* elementary step NH₃(ads) + Cl(ads) → NH₂(ads) + HCl(ads) on D023-ZrAl₃(110) (Al termination): harmonic transition-state theory on rev-vdW-DF2 (remark: this method missed its lab check on barriers) log10 of the forward rate constant in s⁻¹ (200 °C, per site at unit coverages) -2.8, log10 of the forward rate constant in s⁻¹ (300 °C, per site at unit coverages) -0.2, log10 of the forward rate constant in s⁻¹ (400 °C, per site at unit coverages) 1.6, log10 of the backward rate constant in s⁻¹ (300 °C, per site at unit coverages) 7.0
* SiFI* dissociation to SiF* + I* on the CoSi₂(110) surface exposing both Co and Si: harmonic transition-state theory on RPBE//rev-vdW-DF2 log10 of the forward rate constant in s⁻¹ (200 °C) 10.9, log10 of the forward rate constant in s⁻¹ (300 °C) 11.2, log10 of the forward rate constant in s⁻¹ (400 °C) 11.4, log10 of the backward rate constant in s⁻¹ (300 °C, per site at unit coverages) 5.9
* elementary step TaBr₅* → TaBr₄* + Br* on the Br-precovered (6.5 per nm²) Si-terminated TaSi₂(101̄2) surface, 1.53 nm² cell: harmonic transition-state theory on RPBE//rev-vdW-DF2 (remark: only an estimate, as no saddle converged; may be too fast, as any rise to the separated fragments isn't counted; the reactant is unbound in this method, so this means little) log10 of the forward rate constant in s⁻¹ (200 °C) -4.2, log10 of the forward rate constant in s⁻¹ (300 °C) -1.3, log10 of the forward rate constant in s⁻¹ (400 °C) 0.8
* MoCl₄(a) → MoCl₃(a) + Cl(a) on Si-terminated Mo₃Si(110) predosed to a coverage of 14.8 H atoms/nm², 1.35 nm² cell: harmonic transition-state theory on RPBE//rev-vdW-DF2 (remark: an adsorbed state may be short-lived; the saddle has no imaginary mode on a rigid slab; the layer rearranges into a higher form than its reference, and a lower one may exist; may be too fast, as any rise to the separated fragments isn't counted) log10 of the forward rate constant in s⁻¹ (200 °C) 7.8, log10 of the forward rate constant in s⁻¹ (300 °C) 8.7, log10 of the forward rate constant in s⁻¹ (400 °C) 9.3
* decomposition of adsorbed SiH₂Cl₂ to adsorbed SiH₂Cl and adsorbed Cl on silicon-terminated C54 TiSi₂(111) with 15.4 preadsorbed fluorine atoms per square nanometer, 1.36 nm² cell: harmonic transition-state theory on rev-vdW-DF2 (remark: this method missed its lab check on clean surfaces' barriers; the surface itself rearranges; the layer rearranges into a lower form than its reference; the layer has a lower arrangement that the search missed; counts from the reactant's rearranged layer; may include a further rebuilding of the surface) log10 of the forward rate constant in s⁻¹ (200 °C) -5.6, log10 of the forward rate constant in s⁻¹ (300 °C) -2.7, log10 of the forward rate constant in s⁻¹ (400 °C) -0.6
* transfer of one hydrogen atom from SiH₂Cl₂* to the surface, leaving SiHCl₂*, on CoSi(100) (Co/Si-terminated, 3.4 preadsorbed CH₂CHCH₂/nm²), 1.17 nm² cell: harmonic transition-state theory on r2SCAN+rVV10//rev-vdW-DF2 (remark: the same calculation in rev-vdW-DF2 missed its lab check on clean surfaces' barriers; the layer rearranges into a higher form than its reference, and a lower one may exist; an adsorbed state may be short-lived; it may split as it lands; the slab's lower magnetic state isn't used) log10 of the forward rate constant in s⁻¹ (200 °C) 11.2, log10 of the forward rate constant in s⁻¹ (300 °C) 11.6, log10 of the forward rate constant in s⁻¹ (400 °C) 11.9
* reaction Ni(acac)2* → Ni(acac)* + acac* on Ni/Si-terminated NiSi(111) precovered with 2.6 N(CH3)2 per nm², 1.54 nm² cell, acac: acetylacetonate: harmonic transition-state theory on optB88-vdW//rev-vdW-DF2 (remark: the same calculation in rev-vdW-DF2 missed its lab check on clean surfaces' barriers; the layer rearranges into a higher form than its reference, and a lower one may exist; an adsorbed state may be short-lived; a lower path may have been missed; may be too fast, as any rise to the separated fragments isn't counted; DFT didn't follow the whole path) log10 of the forward rate constant in s⁻¹ (200 °C) 13.0, log10 of the forward rate constant in s⁻¹ (300 °C) 13.1, log10 of the forward rate constant in s⁻¹ (400 °C) 13.1
* reaction Ni(Me-amd)* → Ni* + Me-amd* on Si-terminated NiSi2(111) precovered with 15.6 Ni per nm², 1.15 nm² cell, Me-amd: N,N'-dimethylacetamidinate: harmonic transition-state theory on optB88-vdW//rev-vdW-DF2 (remark: the same calculation in rev-vdW-DF2 missed its lab check on clean surfaces' barriers; the saddle has no imaginary mode on a rigid slab) log10 of the forward rate constant in s⁻¹ (200 °C) 7.4, log10 of the forward rate constant in s⁻¹ (300 °C) 8.2, log10 of the forward rate constant in s⁻¹ (400 °C) 8.9, log10 of the backward rate constant in s⁻¹ (300 °C, per site at unit coverages) 9.7
* surface reaction H₂O_ads + Br_ads → HBr_ads + OH_ads on Si-terminated Mo₅Si₃(110): harmonic transition-state theory on r2SCAN+rVV10//rev-vdW-DF2 (remark: the same calculation in rev-vdW-DF2 missed its lab check on barriers; the path's real top is probably higher; only an estimate, as no saddle converged) log10 of the forward rate constant in s⁻¹ (200 °C, per site at unit coverages) 3.0, log10 of the forward rate constant in s⁻¹ (300 °C, per site at unit coverages) 4.8, log10 of the forward rate constant in s⁻¹ (400 °C, per site at unit coverages) 6.0, log10 of the backward rate constant in s⁻¹ (300 °C, per site at unit coverages) 12.6
* the reaction Ru(hfac)2(CO)2* → Ru(hfac)2(CO)* + CO* on Ru(0001) precovered with 23.9 B per nm², 1.59 nm² cell, hfac: hexafluoroacetylacetonate: harmonic transition-state theory on RPBE//rev-vdW-DF2 (remark: the barrier may be too high, as the path starts above the reactants' lowest state; the search may have missed a lower arrangement of the layer; may be too fast, as any rise to the separated fragments isn't counted; the reactant is unbound in this method, so this means little) log10 of the forward rate constant in s⁻¹ (200 °C) -8.3, log10 of the forward rate constant in s⁻¹ (300 °C) -4.5, log10 of the forward rate constant in s⁻¹ (400 °C) -1.9
* the reaction Ir(Me-amd)(CO)2* → Ir(CO)2* + Me-amd* on Ir(111) precovered with 6.2 CH3 per nm², 1.61 nm² cell, Me-amd: N,N'-dimethylacetamidinate: harmonic transition-state theory on r2SCAN+rVV10//rev-vdW-DF2 (remark: the same calculation in rev-vdW-DF2 missed its lab check on clean surfaces' barriers; a lower path may have been missed; the saddle is mainly another motion than the bond's breaking; may be too fast, as any rise to the separated fragments isn't counted) log10 of the forward rate constant in s⁻¹ (200 °C) 0.7, log10 of the forward rate constant in s⁻¹ (300 °C) 2.6, log10 of the forward rate constant in s⁻¹ (400 °C) 3.9, log10 of the reaction probability per collision from the gas (300 °C, if the layer doesn't block it) 0.0
* the reaction Rh(Me-amd)(CO)2* → Rh(CO)2* + Me-amd* on Rh(111) precovered with 7.6 CO per nm², 1.57 nm² cell, Me-amd: N,N'-dimethylacetamidinate: harmonic transition-state theory on rev-vdW-DF2 (remark: this method missed its lab check on clean surfaces' barriers; may be too fast, as any rise to the separated fragments isn't counted) log10 of the forward rate constant in s⁻¹ (200 °C) 9.8, log10 of the forward rate constant in s⁻¹ (300 °C) 10.6, log10 of the forward rate constant in s⁻¹ (400 °C) 11.2